Simulation summary

We ran DFT (LDA) on ZnSiSb2 in R3m and found that its mean density of states in a window of roughly ±0.2 eV centred on E_F is 0.233 states/eV per atom and its mean Fermi velocity ⟨v_F⟩ is 4.635 10⁵ m/s.

When FePt2Ni intermetallic in P4/mmm (applied [100]–[001] shear of +2.25%) is calculated with DFT (LDA), the mean density of states in a window of roughly ±0.2 eV centred on E_F is 0.935 states/eV per atom, the mean Fermi velocity ⟨v_F⟩ is 3.301 10⁵ m/s, the DOS spin polarization near E_F is -52.32 %, the highest spin magnetic moment among all atomic sites is 2.991 μ_B, the strain energy per atom is 2.745 meV atom⁻¹ and the τ is 3.169 GPa.

When Ti2InN MAX phase is calculated with DFT-PBEsol, the mean density of states in a window of roughly ±0.2 eV centred on E_F is 0.553 states/eV per atom.

When Ti2V2Si3Ge in Pm (+2% strain along [010], no Poisson relaxation) is calculated with DFT-r2SCAN, the mean density of states in a window of roughly ±0.2 eV centred on E_F is 0.655 states/eV per atom, the strain energy per atom is 4.637 meV atom⁻¹ and the uniaxial stress (tension positive) is 5.231 GPa.

We ran DFT-PBEsol on palladium tin antimonide (PdSnSb2) in R3m and found that its mean density of states in a window of roughly ±0.2 eV centred on E_F is 0.403 states/eV per atom and its mean Fermi velocity ⟨v_F⟩ is 7.102 10⁵ m/s.

We ran DFT-r2SCAN on CdIn2GeO6 in P-6m2 (cell parameters taken from ZnIn2GeO6) and found that its mean density of states in a window of roughly ±0.2 eV centred on E_F is 0.086 states/eV per atom.

We ran DFT-PBE on PtNiAl2 intermetallic in P21 (under biaxial strain of +1.6% in the (010) plane, other dimensions fixed) (remark: doubtful) and found that its mean density of states in a window of roughly ±0.2 eV centred on E_F is 0.236 states/eV per atom.

When AuCu2AsSe4 in P-42m is calculated with PW91, the mean density of states in a window of roughly ±0.2 eV centred on E_F is 0.634 states/eV per atom.

When tungsten indium boride (WIn2B2) in Imm2 (applied [100]–[010] shear of +1.12%) is calculated with DFT-PBEsol, the mean density of states in a window of roughly ±0.2 eV centred on E_F is 0.325 states/eV per atom, the strain energy per atom is 0.335 meV atom⁻¹ and the τ is 0.616 GPa.

When Zn2Bi in P63/mmc is calculated with DFT-PBE, the mean density of states in a window of roughly ±0.2 eV centred on E_F is 0.459 states/eV per atom.

We ran DFT-PBE on potassium bismuth niobium oxide (KBiNb2O6) in Pmm2 and found that its mean density of states in a window of roughly ±0.2 eV centred on E_F is 0.364 states/eV per atom.

We ran DFT-PBEsol on CuRuRhNiAl4 in Pmm2 (applied [100]–[010] shear of +2.25%) and found that its mean density of states in a window of roughly ±0.2 eV centred on E_F is 0.457 states/eV per atom, its strain energy per atom is 2.543 meV atom⁻¹ and its τ is 2.824 GPa.

When InBSb2 in P-4m2 (+1.5% uniaxial strain along [001]) is calculated with DFT-r2SCAN (remark: doubtful), the mean density of states in a window of roughly ±0.2 eV centred on E_F is 0.084 states/eV per atom.

We ran r²SCAN+rVV10 on marcasite-type nickel diarsenide (ε_biax = -1.6% in the (001) plane) and found that its mean density of states in a window of roughly ±0.2 eV centred on E_F is 0.340 states/eV per atom.

We ran RPBE on Ni3Cu3Sn2 intermetallic in Pmm2 (under uniaxial strain of +2.4% in the [001] direction) and found that its mean density of states in a window of roughly ±0.2 eV centred on E_F is 0.580 states/eV per atom.

When scandium vanadium telluride (ScVTe4) in P-6m2 is calculated with DFT (LDA), the mean density of states in a window of roughly ±0.2 eV centred on E_F is 0.591 states/eV per atom, the DOS spin polarization near E_F is -1.19 % and the highest spin magnetic moment among all atomic sites is 1.178 μ_B.

When Zr2SiGe in Pmn21 (ε_biax = -1% in the (001) plane) is calculated with DFT-PBEsol, the mean density of states in a window of roughly ±0.2 eV centred on E_F is 0.253 states/eV per atom, the strain energy per atom is 3.500 meV atom⁻¹ and the average in-plane normal stress (+ tensile, − compressive) is -3.187 GPa.

When rock-salt HfC in Fm-3m is calculated with rev-vdW-DF2, the mean density of states in a window of roughly ±0.2 eV centred on E_F is 0.136 states/eV per atom.

We ran PW91 on ruthenium silicide (RuSi2) in Fm-3m and found that its mean density of states in a window of roughly ±0.2 eV centred on E_F is 0.747 states/eV per atom and its mean Fermi velocity ⟨v_F⟩ is 5.563 10⁵ m/s.

We ran DFT-r2SCAN on PbTiS3 in Pm-3m (at 3 GPa) and found that its mean density of states in a window of roughly ±0.2 eV centred on E_F is 0.215 states/eV per atom.

When PdNi3Ge2Si2 in Pm (ε_biax = -1% in the (001) plane) is calculated with DFT-PBE, the mean density of states in a window of roughly ±0.2 eV centred on E_F is 0.343 states/eV per atom, the strain energy per atom is 1.822 meV atom⁻¹ and the average in-plane normal stress (+ tensile, − compressive) is -2.035 GPa.

We ran PBE+D3(BJ) on Sb3Ga2P4As in R3m and found that its mean density of states in a window of roughly ±0.2 eV centred on E_F is 0.171 states/eV per atom.

We ran r²SCAN+D4+SOC on zinc bismuth bromide (Zn2BiBr) in R3m and found that its mean density of states in a window of roughly ±0.2 eV centred on E_F is 0.087 states/eV per atom.

We ran DFT-PBEsol on Ba2FeNbO6 in P4/mmm and found that its mean density of states in a window of roughly ±0.2 eV centred on E_F is 0.256 states/eV per atom, its DOS spin polarization near E_F is -45.25 % and its highest spin magnetic moment among all atomic sites is 3.369 μ_B.